DFT results

gallium (Ga) (Immm, orthorhombic) by DFT (r2SCAN) -> mass density 5.71 g/cm3, E_coh per atom 2.80 eV per atom, N(E_F) 0.275 per eV per atom [observed: Ga (Cmce): cohesive energy 277 kJ/mol (heat of sublimation); Ga (orthorhombic, Cmce): density 5.904 g/cm³ (302.8 K, solid)]
intermetallic Sr₂HgPb (P4/mmm, tetragonal) by DFT (r2SCAN) -> elastic shear modulus 21 GPa, Young's modulus 51 GPa